Calculated properties

formula & space group & system & method & remark & ΔEf [eV] \\
\hline
Ba3HfTi2O9 & No. 25 & neutral Hf-on-Ba antisite (HfBa) (site 2 of 2), 30-atom supercell, referenced to the pure elements & PBE & doubtful & 2.42 \\
BaZnAsF & P4/nmm & neutral Zn vacancy, 32-atom cell, from the pure elements & PET-OMat-S (machine-learned potential) & - & 1.76 \\
FeAl & Pm-3m & neutral Al vacancy, 32-atom cell, Fe-rich & PBE & - & 1.71 \\
Zr2Ti3 & No. 8 & neutral Ti-site vacancy (VTi) (site 4 of 6), 30-atom supercell, Ti-rich conditions & PBEsol & - & 1.90 \\
Hf2AlTiC4 & No. 47 & neutral Hf-site vacancy (VHf), 32-atom supercell, referenced to the pure elements & MS2 & doubtful: it includes the strain energy of another functional's geometry & 8.83 \\
InGaAs2 & No. 156 & neutral As-on-In antisite (AsIn), 36-atom supercell, referenced to the pure elements & PBEsol & - & 1.42 \\
chalcopyrite zinc silicon diarsenide & - & neutral As-on-Zn antisite (AsZn), 32-atom supercell, referenced to the pure elements & SevenNet-0 (machine-learned potential) & - & 0.92 \\
ScInAl2N4 & No. 10 & neutral N-site vacancy (VN) (next to 3 Al, 1 In and 2 Sc), 32-atom supercell, referenced to the pure elements & MS2 & doubtful: it includes the strain energy of another functional's geometry & 3.72 \\
theta-Al2O3 & C2/m & neutral Al vacancy (6-fold site), 30-atom cell, O-rich & PBE & doubtful: it includes the strain energy of another functional's geometry & 4.92 \\
Zr4CN3 & No. 221 & neutral interstitial C (C_i), 32-atom supercell, referenced to the pure elements & PET-MAD-S 1.6 (machine-learned potential) & - & 4.13 \\
In3Ga5N8 & No. 156 & neutral Ga-site vacancy (VGa) (site 1 of 5), 48-atom supercell, referenced to the pure elements & PBEsol & - & 7.05 \\
yttrium monoaluminate & No. 62 & neutral Al-on-Y antisite (AlY), 40-atom supercell, referenced to the pure elements & MACE-MPA-0 (machine-learned potential) & - & 3.39 \\
ScGa2Al3N6 & No. 8 & neutral Ga-site vacancy (VGa) (site 1 of 2), 36-atom supercell, referenced to the pure elements & PBEsol & - & 7.60 \\
Ge7Si3 & No. 8 & neutral Ge-on-Si antisite (GeSi) (site 3 of 3), 30-atom supercell, Si-rich conditions & PET-OMAD-S (machine-learned potential) & - & -0.04 \\
GeSiN2O & Cm & neutral O vacancy, under -1.5% of biaxial strain in the (001) plane (on the ordered crystal's own axes), 35-atom cell, from the pure elements & r2SCAN & doubtful: it includes the strain energy of another functional's geometry & 4.46 \\
TiNbW2Al12 & No. 139 & neutral Al-site vacancy (VAl) (next to 8 Al, 1 Nb, 1 Ti and 2 W), 32-atom supercell, referenced to the pure elements & r2SCAN & - & 1.87 \\
ZrTiN2 & No. 123 & neutral Zr-on-Ti antisite (ZrTi), (001) biaxial strain ε = +1.5%, 32-atom cell, relative to the pure elements & r2SCAN & doubtful: it includes the strain energy of another functional's geometry & -0.21 \\
LuScTa2O8 & No. 5 & neutral O-site vacancy (VO) (site 2 of 4), 24-atom supercell, referenced to the pure elements & r2SCAN & - & 6.16 \\
SnGeO4 & No. 14 & neutral Ge-on-Sn antisite (GeSn), 24-atom supercell, referenced to the pure elements & PBE & - & 0.89 \\
MgZnO2 & No. 156 & neutral Mg-site vacancy (VMg) (site 1 of 3), 36-atom supercell, referenced to the pure elements & PBEsol & - & 8.73 \\
Cd4Hg2SSe5 & No. 8 & neutral interstitial S (S_i), 36-atom supercell, referenced to the pure elements & PW91 & doubtful: it includes the strain energy of another functional's geometry & 1.53 \\
Pt3SSe5 & No. 156 & neutral S-on-Pt antisite (SPt) (site 1 of 3), 36-atom supercell, referenced to the pure elements & optB88-vdW & doubtful: it includes the strain energy of another functional's geometry & 1.94 \\
cubic CsO4Cl & - & neutral Cs-site vacancy (VCs), 24-atom supercell, referenced to the pure elements & MACE-MPA-0 (machine-learned potential) & - & 5.69 \\
VCrP2Se8 & No. 1 & neutral Cr-on-P antisite (Cr_P), 36-atom supercell, referenced to the pure elements & r²SCAN+rVV10 & - & -0.49 \\
Ta3Ni2Si & No. 227 & neutral Si-site vacancy (VSi), 24-atom supercell, referenced to the pure elements & r2SCAN & doubtful: it includes the strain energy of another functional's geometry & 3.91 \\
Cd3Zn3S5Se & No. 156 & neutral Zn-on-Cd antisite (ZnCd) (site 3 of 3), 36-atom supercell, referenced to the pure elements & LDA & - & -0.62 \\
ScBi2AlO6 & No. 146 & neutral Li in an interstitial position (Li_i), 40-atom supercell, referenced to the pure elements & r2SCAN & - & 1.36 \\
BaHfAl4 & No. 160 & neutral interstitial Ba (Ba_i), (111) biaxial strain ε = +1%, 24-atom cell, relative to the pure elements & PBEsol & doubtful: it includes the strain energy of another functional's geometry & 4.48 \\
MnP-type platinum monosilicide & - & neutral Pt-site vacancy (VPt), 32-atom supercell, Pt-rich conditions & SevenNet-0 (machine-learned potential) & - & 1.45 \\
In4PAs2Sb & No. 38 & neutral Sb-on-P antisite (SbP), 32-atom supercell, referenced to the pure elements & PBEsol+D3 & doubtful: it includes the strain energy of another functional's geometry & -0.12 \\
TaMnAl10 & No. 149 & neutral Al-site vacancy (VAl) (site 2 of 5), 36-atom supercell, referenced to the pure elements & PBE & doubtful: it includes the strain energy of another functional's geometry & 1.36 \\
Ga2Al2P3As & Pm & neutral As interstitial, 32-atom cell, from the pure elements & PBEsol & - & 3.71 \\